Calculated properties

formula & symmetry & system & method & remark & result \\
\hline
alpha-Al2O3 & R-3c & Ta on Al's site, charge -3, spin 1/2, about C1 symmetry & DD-PBE0 on HSE06 geometries & this charge is never the stable one & summed spin population Σρ(Al) 0.11 electrons; summed spin population Σρ(O) 0.23 electrons; summed spin population Σρ(Ta) 0.66 electrons \\
wurtzite aluminium nitride & - & defect pair of calcium at the aluminum position and a nitrogen-site vacancy (Ca_{Al}–V_{N}), -1 charge state, S = 1/2, symmetry close to C1 & PBEsol on HSE06 geometries & - & summed spin population Σρ(Al) 0.60 electrons; summed spin population Σρ(Ca) 0.14 electrons; summed spin population Σρ(N) 0.26 electrons \\